Computed values

We ran ωB97M-V//r2SCAN+rVV10 on SiHCl<sub>3</sub>/AlN(10-10), clean surface (coverage 1.08 per nm², reacted: split into SiHCl2 (on Al and N) and Cl (on Al), 1 Si-Cl bond opened) (remark: not checked against measurements; other products may be lower) and found that its reactive adsorption energy from the gas (negative if exothermic) is -3.91 eV.
When TaCl<sub>5</sub> on hydroxylated w-ZnO(0001) with 5.6 bridge-bonded OH per nm² (coverage 0.92 per nm², reacted: split into TaCl4 (on O and Zn) and Cl (on Zn), 1 Ta-Cl bond opened) is calculated with ωB97M-V//r2SCAN+rVV10 (remark: not checked against measurements; the slab has an unscreened polarization field; other products may be lower), the reactive adsorption energy from the gas (negative if exothermic) is -5.14 eV.